DFT results

N at the coincidence interface of Rh(111) with N-terminated WC-type TaN(0001), one solute atom per 1.00 nm², matched at 16:13 surface cells, rotated by 13.9°, TaN strained by 1.5% and 1.5%
functional: RPBE
remark: not checked against measurements; an idealized interface, with no sites tried inside the TaN
segregation energy from an interstitial site in bulk Rh (negative if bound) (most stable site): -0.74 eV